Simulation summary

WC gives Mn2B (I4/mcm, tetragonal) an average DOS within approximately ±0.2 eV of the Fermi level of 0.811 states/eV per atom.
HSE06 predicts that La2ZnNiSb2 (P-6m2) has an average DOS within approximately ±0.2 eV of the Fermi level of 0.475 states/eV per atom.
rMS-RPBEl predicts that Ta2W2CN3 (Pm) has an average DOS within approximately ±0.2 eV of the Fermi level of 0.247 states/eV per atom.
PBEsol predicts that BaPd2P2 (I4/mmm) has an average DOS within approximately ±0.2 eV of the Fermi level of 0.684 states/eV per atom, a modulus of rigidity (Hill average) of 30.03 GPa, a modulus of elasticity (Hill average) of 78.72 GPa, an elastic constant C11 of 136.2 GPa, an elastic constant C12 of 31.11 GPa and an elastic constant C13 of 56.72 GPa.
r2SCAN predicts that CoGe2 (Fm-3m) has an average DOS within approximately ±0.2 eV of the Fermi level of 0.430 states/eV per atom and an average Fermi velocity of 6.350 10⁵ m/s.
HISS gives HfGaGe (Imma, orthorhombic) an average DOS within approximately ±0.2 eV of the Fermi level of 0.429 states/eV per atom.
OFR2 predicts that Ru3Pd3Ge2Si (Amm2) has an average DOS within approximately ±0.2 eV of the Fermi level of 0.675 states/eV per atom.
PBEsol gives Mg5Au (P4/mmm, tetragonal) an average DOS within approximately ±0.2 eV of the Fermi level of 0.368 states/eV per atom, an intraband plasma frequency ω_p (isotropic average) of 7.467 eV, an unscreened plasma energy in the basal plane of 7.567 eV, a ħω_p,c of 7.264 eV, a direction-averaged ρλ of 10.02 10⁻¹⁶ Ω m² and a product of resistivity and electron mean free path in the ab plane of 9.704 10⁻¹⁶ Ω m².
r2SCAN predicts that LaCu2GaGe (I4mm, tetragonal) (constrained to the LaRh2GaGe lattice) has an average DOS within approximately ±0.2 eV of the Fermi level of 0.366 states/eV per atom, an intraband plasma frequency ω_p (isotropic average) of 5.228 eV, an unscreened plasma energy in the basal plane of 4.864 eV, a ħω_p,c of 5.889 eV, a direction-averaged ρλ of 13.91 10⁻¹⁶ Ω m² and a product of resistivity and electron mean free path in the ab plane of 15.47 10⁻¹⁶ Ω m².
MS-PBEl predicts that Zr2W3N5 (P-6m2, hexagonal) has an average DOS within approximately ±0.2 eV of the Fermi level of 0.269 states/eV per atom.
LDA gives CoNiCuAl2 (P3m1, trigonal) an average DOS within approximately ±0.2 eV of the Fermi level of 0.544 states/eV per atom.
HSE06 gives MgYAu2 (P63/mmc, hexagonal) an average DOS within approximately ±0.2 eV of the Fermi level of 0.503 states/eV per atom.
PBEsol predicts that ZrRuPdSi2 (I-4m2, tetragonal) has an average DOS within approximately ±0.2 eV of the Fermi level of 0.416 states/eV per atom, a modulus of rigidity (Hill average) of 92.89 GPa, a modulus of elasticity (Hill average) of 240.6 GPa, an elastic constant C11 of 301.8 GPa, an elastic constant C12 of 145.9 GPa and an elastic constant C13 of 131.8 GPa.
r2SCAN gives Ti3Ta3Si4 (Amm2, orthorhombic) an average DOS within approximately ±0.2 eV of the Fermi level of 0.307 states/eV per atom.
PBEsol predicts that CaRhGa3 (I4mm, tetragonal) has an average DOS within approximately ±0.2 eV of the Fermi level of 0.502 states/eV per atom, a modulus of rigidity (Hill average) of 24.25 GPa, a modulus of elasticity (Hill average) of 65.94 GPa, an elastic constant C11 of 101.8 GPa, an elastic constant C12 of 49.06 GPa and an elastic constant C13 of 74.32 GPa.
v2-sregTM predicts that Fe4Al3 (I4/mmm, tetragonal) (+4.5% uniaxial strain parallel to [001]) has an average DOS within approximately ±0.2 eV of the Fermi level of 0.540 states/eV per atom, a spin polarization around the Fermi energy of -15.19 % and a largest local spin magnetic moment μ_spin of 2.389 Bohr magnetons.